Calculated properties

Calculations on a short-circuited metal-ferroelectric-metal capacitor of P4mm PbTiO3(001) with SrO-terminated SrRuO3(001) as the metal (17 cation planes thick, ending in TiO2, at -1% biaxial strain, cubic perovskite SrRuO3 strained to fit the film, abrupt single-domain model, at the interface that the polarization points away from) with r2SCAN+rVV10 (remark: not checked against measurements) yield a Ti(film)–Sr(electrode) contacts per unit interface area of 27.1 per nm², a smallest interatomic separation between film-side Ti and electrode-side Sr of 3.36 Å, a ⟨d⟩ of Ti(film)–Sr(electrode) contacts of 3.36 Å, a Pb(film)–Sr(electrode) contacts per unit interface area of 6.8 per nm², a smallest interatomic separation between film-side Pb and electrode-side Sr of 4.05 Å and a ⟨d⟩ of Pb(film)–Sr(electrode) contacts of 4.05 Å. With r2SCAN+rVV10, we obtain for a shorted capacitor of tetragonal (P4mm) BaTiO3 (001) between SrO-ended SrRuO3(001) electrodes (17 cation planes thick, ending in TiO2, cubic perovskite SrRuO3 strained to fit the film, abrupt single-domain model, with Al in place of all the outermost cations at its top interface, polarized toward the top interface, at the interface that the polarization points away from) (remark: not checked against measurements) a Ti(film)–Sr(electrode) contacts per unit interface area of 25.4 per nm², a smallest interatomic separation between film-side Ti and electrode-side Sr of 3.40 Å, a ⟨d⟩ of Ti(film)–Sr(electrode) contacts of 3.40 Å, a Ba(film)–Sr(electrode) contacts per unit interface area of 6.4 per nm², a smallest interatomic separation between film-side Ba and electrode-side Sr of 3.91 Å and a ⟨d⟩ of Ba(film)–Sr(electrode) contacts of 3.91 Å.